First-principles data

| Formula | Symmetry | Case | Method | Remark | Substitution energy E_sub [eV] |
|---|---|---|---|---|---|
| Sb2Se | P-3m1 | Ge substitutional on Sb (GeSb) (site 3 of 3), 1/24 substitution | PET-MAD-S 1.6+D3(BJ) (machine-learned potential) | - | 0.3 |
| Al3Ti8 | C2/m | Zn substitutional on Al (ZnAl) (next to 12 Ti), 1/9 substitution | BEEF-vdW | doubtful: it includes the strain energy of another functional's geometry | 0.6 |
| InCuTe2 | I-42d | Mn substitutional on Cu (MnCu), 1/10 substitution | PET-OMat-S (machine-learned potential) | - | 0.4 |
| AlIn3As2Sb2 | Cm | Ge substitutional on Sb (GeSb) (site 1 of 4), 1/8 substitution | r²SCAN | - | 0.9 |
| WTa2Zr2C5 | C2/m | Hf substitutional on Zr (HfZr), 1/6 substitution | r2SCAN+D3(BJ) | - | -0.1 |
| corundum-type In2S3 | - | Y substitutional on In (YIn), 1/12 substitution | r²SCAN | - | -3.9 |
| AlIrFeMn | R3m | Pt substitutional on Fe (PtFe), 1/8 substitution | MACE-MPA-0 (machine-learned potential) | - | -1.0 |
| Ti3SiO8 | Cm | V substituting for Ti (5-fold site), 1 in 9 | r²SCAN | - | 2.0 |
| T′-CuLa2O4 | - | K substitutional on La (KLa), 1/10 substitution | MACE-MPA-0 (machine-learned potential) | - | 7.8 |
| Ga2CuSc | P4/mmm | Lu substitutional on Sc (LuSc), 1/8 substitution | HSE06 | - | 0.3 |
| ferroelectric NbLiO3 | R3c | Ir substitutional on Nb (IrNb), 1/8 substitution | r2SCAN+D3(BJ) | - | 8.4 |
| Cu2Au3Ge | P4/mmm | Pb substitutional on Ge (PbGe), 1/4 substitution | AM05 | doubtful: it includes the strain energy of another functional's geometry | 0.2 |
| Ru2Sc3Mg | P4/mmm | Ir substitutional on Ru (IrRu), 1/8 substitution | TM | doubtful: it includes the strain energy of another functional's geometry | -1.0 |
| MgZrF6 | Fm-3m | Lu substituting for Zr, 1 in 4 | mBEEF | doubtful: it includes the strain energy of another functional's geometry | 4.5 |
| V9Ta4 | R-3m | Cr substitutional on vanadium (Cr_V) (6-fold site), 1/36 substitution | r²SCAN | - | 0.1 |
| AlMn2Si | P4/mmm | As substitutional on Si (AsSi), 1/8 substitution | PBEsol | - | 1.0 |
| Ga3CoSc3Ge2 | P31m | Al substitutional on Ge (AlGe), 1/6 substitution | HSE06 | doubtful: it includes the strain energy of another functional's geometry | 0.7 |
| Cd2Hg2SeTe3 | Pmm2 | As substituting for Te (site 1 of 2), 1 in 12 | r2SCAN+SOC | doubtful: it includes the strain energy of another functional's geometry | 1.1 |
| Hf4GeC2Bi | P-6m2 | Si substitutional on Ge (SiGe), 1/4 substitution | r²SCAN | - | 0.2 |
| La5Ag2Sb | I4/mcm | Cu substituting for Ag, 1 in 8 | PBEsol | - | 0.2 |
| ZnFe2Hf2 | P4/mbm | Mn substitutional on Fe (MnFe), 1/12 substitution | r²SCAN | doubtful: it includes the strain energy of another functional's geometry | 0.2 |
| Al3N2P | Cm | Ge substituting for Al (site 5 of 6), 1 in 36 | LDA | doubtful: it includes the strain energy of another functional's geometry | 2.7 |
| Pt4SSe4Te3 | P1 | P substitutional on Se (PSe) (site 4 of 4), 1/8 substitution | r2SCAN+rVV10 | doubtful: it includes the strain energy of another functional's geometry | 0.3 |
| Au2YMg | P63/mmc | Li substitutional on Mg (LiMg), 1/8 substitution | r²SCAN | - | 0.2 |